Computed values

[r2SCAN on HSE06 geometries] wurtzite gallium(III) nitride (P6₃mc), vacancy–indium defect pair (V_N–In_Ga), charge +2, spin 1/2, about Cs symmetry, nucleus: N with 3 Ga at 1.92 to 1.95 Å and 1 In at 2.11 Å, 2.11 Å from the atom with the most spin (remark: in a test radical the isotropic part was over 25% off the all-electron value): isotropic part of the nitrogen-14 hyperfine tensor = 5.80 MHz, dipolar hyperfine coupling T of ¹⁴N (A∥ = A_iso + 2T) = 2.73 MHz
[PBEsol on HSE06 geometries] wurtzite aluminum nitride (P6₃mc), magnesium–calcium defect pair (Mg_Al–Ca_Al), charge +1, spin 3/2, about Cs symmetry, nucleus: N with 3 Al at 1.90 to 1.95 Å and 1 Ca at 2.23 Å, 3.76 Å from the atom with the most spin, mean of 2 alike (remark: a state with opposed spins is lower; the ground state is unsure): isotropic part of the nitrogen-14 hyperfine tensor = 4.43 MHz, dipolar hyperfine coupling T of ¹⁴N (A∥ = A_iso + 2T) = 7.88 MHz, ¹⁴N NQCC = 3.08 MHz, spin density integrated over the atom's Voronoi cell = 0.516 electrons